Simulation summary

1. hydroxylated monoclinic HfO2(-111), with 2.3 terminal OH and 2.3 bridging OH per nm², band of the torsion of OH bonded to Hf (mixed with the motion of the slab's own bonds; one mode per cell) at the reacting site before the step O-H* + Si(nPr)Cl3 → O-Si(nPr)Cl2* + HCl, 1.3 nm² cell: PBEsol (remark: such values missed their lab check in r2SCAN+rVV10; less sure, as it couples to atoms that were held) harm. freq. 553 1/cm
2. α-quartz SiO2 (P3221), S on O's site next to Sn on Si's site, charge +3, spin 1/2, about C1 symmetry, nucleus: O with 2 Si at 1.61 to 1.62 Å, 2.97 Å from the atom with the most spin: DD-PBE0 on HSE06 geometries isotropic hyperfine interaction with the oxygen-17 nucleus -12.0 MHz, uniaxial hyperfine constant b of the oxygen-17 nucleus (A∥ = a + 2b) -3.43 MHz, electric quadrupole interaction constant eQV_zz/h of O-17 -5.47 MHz, site spin magnetisation (Voronoi-cell integration) 0.025 electrons
3. amorphous In-Ga-Zn oxide (In:Ga:Zn = 2:3:1), O atom (bonded to 1 In and 3 Ga; to 1 In and 2 Ga without the defect; 3.58 Å from the defect) at an O vacancy holding one H (charge -1; as H on metal; the missing O was bonded to 1 In and 2 Ga; nearest metals In at 1.8 Å, Ga at 1.8 Å, Ga at 2.4 Å, Zn at 2.8 Å and In at 2.9 Å): LAK on r2SCAN geometries (remark: such values missed their lab check; a learned potential made the glass; metals trap two of the electrons, and in HSE06 such forms are almost never as stable as charge +1) ¹⁷O quadrupole coupling constant (C_Q) -2.56 MHz
4. C on O's site with added H near the interface of amorphous Al2O3 on amorphous In3GaZn2O8, 5.3 Å into the amorphous In3GaZn2O8 from interface 1: HISS (remark: one site in one model; includes a wider rearrangement of the stack; its depth differs with its charge; not checked against measurements) E_bind of H (isolated-atom reference, positive = stable against loss of the atom), same charge +4 with and without the atom -0.92 eV
5. hydroxylated monoclinic ZrO2(-111) (bridging OH density 4.5 nm⁻²), band of the Zr-O stretch of O bonded to Hf and Zr (mixed with the antisymmetric Zr-O stretch of O bonded to Hf and three Zr; one mode per cell) at the reacting site before the step O-H* + O-HfCl3* → (O)2HfCl2* + HCl (earlier: HfCl4 binds at O-H and loses Cl as HCl), 1.3 nm² per periodic cell: r2SCAN+rVV10 (remark: such values missed their lab check in r2SCAN+rVV10; less sure, as it couples to atoms that were held) harm. freq. 591 1/cm, harmonic wavenumber ν̃ of the deuterated analogue (D instead of H) 591 1/cm
6. cubic Sc2O3 (Ia-3), N dopant on an O site paired with a H interstitial (N_O–H_i), charge 0, atom: O with 4 Sc at 2.06 to 2.19 Å, 2.7 Å from the defect: HSE06 ΔSCF on r2SCAN geometries (remark: such values missed their lab check) O 1s core-level shift (CLS) referenced to the ideal bulk crystal -0.09 eV
7. a Ge vacancy near the interface of SiO2 on Si0.5Ge0.5(001) strained to Si, 6.2 Å into the Si0.5Ge0.5 from interface 2, at a site bonded to 2 Ge + 2 Si: r2SCAN (remark: one site in one model; shallow levels aren't counted) stable charge state at the VBM of Si0.5Ge0.5 -1 e, stable charge q at the Si0.5Ge0.5 conduction-band edge Fermi level position -2 e
8. wurtzite-phase ZnO (10-10), bare prior to replacing O with 2 Cl (0.7 per square nanometre), recoil ejection of ZnCl from the surface, collective outward surface-normal recoil of 7.225 eV on ZnCl with its co-shared ligands, 2 Zn-O, 1 Zn-Cl and 1 Cl-Zn substrate bonds, Zn 1.71 Å below the highest atom, 1.34 nm² cell, 0 K, one trajectory, ejecta = kicked atoms and ligands that came along, less those that separated: r2SCAN molecular dynamics (remark: may be off, as the trajectory didn't conserve energy well) KE_⊥ of the departing fragment at 202.6 fs 0.40 eV, KE_⊥ of the departing fragment at 271.6 fs 0.55 eV
9. A-La2O3, Sb dopant on a La site (Sb_La), total magnetization (μB): 1 for q = -1, 0 for q = -2, metastable minimum for q = -2: HSE06 (remark: one charge is never the lowest (negative U); such barriers missed their lab check, and real ones can be far lower) classical activation energy for electron capture at charge -1, from the CC diagram 0.01 eV, Marcus-theory energy barrier to electron capture, initial charge -1 0.02 eV
10. bare W(110), C atom (bonded to H, 2 C and Ru; one of 4 alike) of intact adsorbed Ru(EtCp)2, coverage 0.88 per nm²: PBEsol ΔSCF on r2SCAN+rVV10 geometries (remark: not checked against measurements; partly dissociated, with a bond stretched by over 18%; a charge-transfer final state, so the main line may lie higher) core-level C 1s binding-energy shift (relative to C bonded to H, 2 C and Ru in gaseous Ru(EtCp)2, a mean over 4 such atoms, after adding the adsorbate-free surface's work function) -0.36 eV
11. HfC (Fm-3m), [111] tensile deformation with full transverse and shear relaxation: r2SCAN volume change at 15% tensile strain 10.4 %
12. polar orthorhombic (Pca21) ZrO2 with Ce on 12.5% of the cation sites, in-plane lattice fixed to the polar phase's (001) plane at 0% biaxial strain, most stable orientation of this phase, one Zr28Ce4O64 special quasirandom structure: r2SCAN (remark: not checked against measurements) energy relative to the polar orthorhombic Pca2_1 film 0.0 meV per formula unit